Calculated properties

Formula & Space group & System & Theory & Remark & Result \\
\hline
alpha-Al2O3 & R-3c & interstitial Al, net spin 0 μB at charge -1 and 1 μB at charge -2, in a metastable form at charge -1 & hybrid DFT (HSE06) & a lower electronic state was found; from an extrapolated curve; such barriers missed their lab check, and real ones can be far lower & classical e⁻ capture barrier (CCD curve crossing, q$_{initial}$ = -1) 0.32 eV; E$_{b}$ (Marcus), electron capture, q = -1 0.25 eV \\
Ni on S's site in free-standing monolayer 1T-HfS2 & - & - & hybrid DFT (HSE06) & the same atoms are lower as another defect; such values missed their lab check & trap level E$_{t}$ − E$_{v}$ (2+/+) 0.87 eV; trap depth E$_{c}$ − E$_{t}$ (2+/+) 1.32 eV; charge-state transition energy E(+2/+1) on the absolute vacuum scale -6.19 eV; trap level E$_{t}$ − E$_{v}$ (+/0) 1.58 eV; trap depth E$_{c}$ − E$_{t}$ (+/0) 0.60 eV; charge-state transition energy E(+1/0) on the absolute vacuum scale -5.48 eV \\